RPBE//r2SCAN+rVV10 predicts that the reaction O-H* + Ga(NMe2)3 → O-Ga(NMe2)2* + HNMe2 (first ligand exchange) on hydroxylated monoclinic HfO2(-111) with 2.3 terminal and 2.3 bridging OH/nm² (periodic surface cell, 1.31 nm²) (remark: r2SCAN+rVV10 missed its lab check on barriers; the reference surface relaxed to a lower form; the surface rearranged as it relaxed) has an activation energy from the adsorbed state of 0.64 eV, an energy of the transition state above the separated reactants of 0.22 eV, a reverse barrier from the adsorbed products of 1.10 eV and a ΔE‡_overall, largest rise from any state to a subsequent one, desorption step included of 0.64 eV. HSE06-D3(BJ) on r2SCAN+rVV10 geometries gives a bilayer of ZrSSe (Se-Zr-S from the bottom) on ZrS2 midway between AbC AbC and AbC BcA stacking (sites lettered from the bottom, anions in capitals, strained to a common lattice) (remark: not checked against measurements) an out-of-plane potential difference (top minus bottom, in vacuum) of 46.8 mV. RPBE//rev-vdW-DF2 predicts that Cu(hfac)2 adsorbed on Al/Cu-terminated θ-CuAl2(101) (hfac: hexafluoroacetylacetonate) (remark: the same calculation in rev-vdW-DF2 missed its lab check; a bond is so stretched that an adsorbate may be little more than its pieces; some starts fell apart, so it may be short-lived) has an adsorption energy E_ads (negative = bound) of -1.60 eV and a ΔE_f (vs. Cu(s), H2O(g), CH4(g), HF(g), H2(g)) of 22.05 eV. r²SCAN gives an O atom (bonded to 1 In and 2 Zn; 3.08 Å from the defect) at an O vacancy holding two H (charge 0; as two H on metals; the missing O was bonded to 4 Zn; nearest metals Zn at 1.7 Å, Zn at 2.0 Å, Zn at 2.5 Å, Zn at 3.1 Å and Zn at 3.4 Å) in a-InZnO (In:Zn = 1:3) (remark: such values missed their lab check; a learned potential made the glass; includes a lasting rearrangement of the glass) a NQCC C_Q for ¹⁷O of 5.48 MHz and an EFG tensor asymmetry of 0.28. r2SCAN with HSE06 band edges gives Ag on Ba's site in tetragonal BaTiO3 (P4mm) (with the pure elements as reservoirs) (remark: the perfect host is probably unstable at 0 K; not checked against measurements) a defect formation energy at mid-gap of 7.03 eV and a most stable charge state with the Fermi level at midgap of -1 e. HSE06 predicts that S migration by the interstitial mechanism in rhombohedral LaAlO3 (R-3c) (path: the lowest for long-range travel along one line, charge +2) (remark: rough, as the host's stress is far from linear; a rival form or path lies close; an unconfirmed saddle; not checked against measurements) has a pressure derivative of the migration barrier, dE_m/dP of 4.0 Å^3, a slope of migration energy vs. tensile biaxial strain in the (001) plane of -144 meV/%, a lowest (signed) strain coefficient of the migration energy among orientations, under uniaxial tension along [100] of -101 meV/% and a max. dE_m/dε over orientations (uniaxial stress ∥ [100], tensile ε > 0) of 13 meV/%. PBEsol ΔSCF on HSE06 geometries gives a Si atom (bonded to 1 H at 1.48 Å, 2 Si at 2.33 Å and 1 Ge at 2.38 Å; bonded to the added H; 1.6 Å into the Si0.75Ge0.25 from the Si0.75Ge0.25/SiO2 interface at the channel's upper face) at a Si vacancy with added 3 H (charge +1; 2.9 Å into the Si0.75Ge0.25 from the Si0.75Ge0.25/SiO2 interface at the channel's upper face) in a stack of HfO2/SiO2 on (001) Si0.75Ge0.25 coherently strained to silicon (remark: atoms' shifts narrowly missed their lab check; one small model of the interface; the alloy is an ordered stand-in; the frozen core made Si's shifts 12% too large in test molecules) a Si 2p core-level shift relative to the same atom in the defect-free structure of 0.00 eV, an initial-state component of the Si 2p CLS vs. the same atom in the defect-free cell of -0.05 eV and a ΔE_B^final(Si 2p), screening term only, vs. the same atom without the defect of 0.05 eV. RPBE on r2SCAN geometries gives vacancy-assisted Zr migration in OsAl (Pm-3m) (substitutional on the Al site, paired with V_Al) (remark: the same calculation in r2SCAN missed its lab check; an upper bound) a Q at fixed vacancy concentration of 3.51 eV.